NaLiTeCl6 [P-31c] by r2SCAN+rVV10 → effective hole mass parallel to the ab plane 7.5 mₑ, hole effective mass along [001] 38 mₑ
monoclinic CsCuPo [C2/m] by r2SCAN+rVV10 → hole eff. mass (b direction) 0.14 mₑ, hole effective mass at 22° from the normal to the ab plane 4.0 mₑ, effective mass of holes in the [10−1] direction 7.8 mₑ
trigonal AsCrO6Ti [P-31c] by r2SCAN+U → effective hole mass parallel to the ab plane 9.6 mₑ, hole effective mass along [001] 3.1 mₑ
rhombohedral As2Na4Zn [R-3m] by r2SCAN+rVV10 → effective hole mass parallel to the ab plane 1.1 mₑ, hole effective mass along [001] 1.8 mₑ
SrCaCdAsP [Cmc21] by r2SCAN+rVV10 → a-axis hole mass mh,a 0.41 mₑ, hole effective mass along [001] 0.52 mₑ, hole eff. mass (b direction) 0.60 mₑ
monoclinic AsAuK2S4 [P2_1/m] by r2SCAN+rVV10 → hole eff. mass (b direction) 0.43 mₑ, a-axis hole mass mh,a 2.7 mₑ
pseudo-hollandite Cr5RbSe8 by r²SCAN → hole eff. mass (14° from [10−1]) 0.65 mₑ, hole eff. mass (b direction) 2.1 mₑ, hole eff. mass (25° from [101]) 9.7 mₑ
monoclinic InMoO6Sr2 [P2_1/c] by r2SCAN+U → mh at 13° to the (100) plane normal 3.0 mₑ, hole eff. mass (b direction) 3.7 mₑ, m* of holes at 13° from the c-axis 14 mₑ
orthorhombic CaIn2Se4 [Cmcm] by r2SCAN+rVV10 → a-axis hole mass mh,a 0.89 mₑ, hole eff. mass (b direction) 1.0 mₑ, hole effective mass along [001] 1.3 mₑ
tetragonal F4HgTl4 [I4/m] by r2SCAN+rVV10 → effective hole mass parallel to the ab plane 0.87 mₑ, hole effective mass along [001] 0.95 mₑ
tetragonal Ga4GeSb2Te [I-42m] by r2SCAN+rVV10 → effective hole mass parallel to the ab plane 0.28 mₑ, hole effective mass along [001] 0.31 mₑ
monoclinic C3H10HgI3N [P2_1/c] by r2SCAN+rVV10 → hole effective mass along [001] 3.5 mₑ, hole eff. mass (b direction) 3.5 mₑ
orthorhombic AgBaLaS3 [Pnma] by r2SCAN+rVV10 → hole eff. mass (b direction) 1.0 mₑ, hole effective mass along [001] 1.2 mₑ, a-axis hole mass mh,a 2.0 mₑ
KB4O6F [Cc] by r²SCAN → hole eff. mass (b direction) 4.1 mₑ, hole effective mass at 2 degrees from the crystallographic a direction 12 mₑ
SrSc4Si5O17 [P21/m] by r²SCAN → hole effective mass at 2 degrees from the crystallographic a direction 5.9 mₑ, hole eff. mass (b direction) 8.8 mₑ, hole effective mass at 2° from the normal to the ab plane 17 mₑ
trigonal I7STa3 [P3m1] by r2SCAN+rVV10 → effective hole mass parallel to the ab plane 5.0 mₑ, hole effective mass along [001] 4.8 mₑ
monoclinic Br6HgRb2Tl2 [C2/m] by r2SCAN+rVV10 → hole eff. mass (5° from [101]) 0.71 mₑ, hole eff. mass (b direction) 0.93 mₑ, effective mass of holes in the [10−1] direction 3.0 mₑ
monoclinic Ca2FeO6Sb [P2_1/m] by r2SCAN+U → hole eff. mass (b direction) 0.83 mₑ, hole eff. mass (7° from [10−1]) 13 mₑ, hole eff. mass (9° from [101]) 31 mₑ
BaLaMnO4 [Pnma] by r2SCAN+U → hole effective mass along [001] 3.7 mₑ, hole eff. mass (b direction) 13 mₑ
monoclinic Na3S6SbSc2 [C2/m] by r²SCAN → hole effective mass at 2 degrees from the crystallographic a direction 0.83 mₑ, hole eff. mass (b direction) 1.2 mₑ, hole effective mass at 2° from the normal to the ab plane 6.5 mₑ
K3PuSb2Te6 [C2/m] by r2SCAN+rVV10 → hole eff. mass (b direction) 8.4 mₑ, a-axis hole mass mh,a 25 mₑ
ZnFeSi2O6 [C2/c] by r2SCAN+U → hole effective mass along [001] 22 mₑ
monoclinic PaScTe4 [P2/m] by r2SCAN+rVV10 → mh at 15° to the (100) plane normal 1.2 mₑ, hole eff. mass (b direction) 1.4 mₑ, m* of holes at 15° from the c-axis 2.6 mₑ
BaAu2Te2 [Pnma] by r2SCAN+rVV10 → hole eff. mass (b direction) 0.22 mₑ, a-axis hole mass mh,a 1.3 mₑ, hole effective mass along [001] 2.0 mₑ